Relaxed structures from a DFT study of C on Sc's site in ScAl7N8 (Cm)

They can include metastable forms and reference structures, such as a clean host or a free molecule. Learned potentials proposed many of the starting structures, and made any amorphous part.

A periodic cell (Al28CN32Sc3, charge -1), relaxed in r2SCAN with forces of up to 0.33 eV/Å left:
64
Lattice="-5.0116 6.3218 5.4805 5.0116 6.3218 -5.4805 -5.0257 6.3218 -5.484" pbc="T T T"
Al 0.075 11.227 -8.287
N -0.624 9.58 -7.493
Al -2.509 9.522 -7.362
Al -2.509 15.783 -7.362
Al -2.469 12.653 -7.299
N -0.578 12.653 -7.215
Al -4.976 9.358 -5.515
N 2.094 9.434 -5.467
N -3.034 9.477 -5.489
Sc -0.012 9.485 -5.531
N -3.004 12.653 -5.476
N -3.034 15.828 -5.489
Al -4.976 15.947 -5.515
N -3.327 6.331 -5.299
N -5.493 7.68 -4.645
Al 2.61 7.823 -4.601
N -5.493 17.625 -4.646
C -4.685 6.331 -4.539
N -0.647 7.803 -4.534
Al -2.524 7.9 -4.506
N -5.599 10.879 -4.531
Al -2.487 11.081 -4.538
N -0.593 11.135 -4.512
Al -2.487 14.224 -4.538
N -5.599 14.425 -4.532
Al 0.026 4.766 -2.77
N 1.946 4.786 -2.779
Al -4.936 7.757 -2.806
Al 0.026 7.895 -2.77
N 1.946 7.875 -2.778
N -3.044 4.721 -2.68
N -3.044 7.941 -2.68
Al -5.026 11.023 -2.747
N -3.11 11.065 -2.727
Al 0.002 11.12 -2.714
N -3.11 14.24 -2.727
Al -5.026 14.283 -2.747
N -5.636 9.403 -2.012
N -0.615 12.652 -1.982
N -0.521 3.173 -1.858
N -0.595 6.331 -1.939
N -0.521 9.488 -1.857
Al -2.432 3.145 -1.824
Al -2.481 6.331 -1.832
Al -2.432 9.516 -1.823
Al -7.68 12.653 -1.778
N -5.68 12.653 -1.825
Al -2.431 12.652 -1.84
Sc -5.023 9.497 -0.05
N -3 6.331 0.038
Sc -0.049 6.33 0.023
N -2.918 9.549 0.013
Al -5.012 12.653 -0.016
N -3.111 12.652 -0.035
Al -4.99 6.33 0.056
N -5.659 11.18 0.947
Al -2.402 11.16 0.879
Al -2.459 4.695 0.951
N -5.605 7.848 0.968
Al -2.46 7.966 0.951
Al -7.535 11.084 0.974
N -3.089 4.739 2.75
Al -5.009 7.862 2.767
N -3.089 7.923 2.751
